Simulation summary

When a titanium-site vacancy (V_Ti) in rutile titanium(IV) oxide (No. 136) (charge -3, spin 1/2, about C1 symmetry, nucleus: Ti with 6 O at 1.86 to 2.11 Å, 3.2 Å from the atom with the most spin) is calculated with r²SCAN on HSE06 geometries (remark: this charge is never the stable one; in a test radical the isotropic part was over 25% off the all-electron value), the isotropic ⁴⁷Ti hyperfine coupling a is 1.03 MHz and the axial ⁴⁷Ti hyperfine coupling b (A∥ = a + 2b) is -0.15 MHz.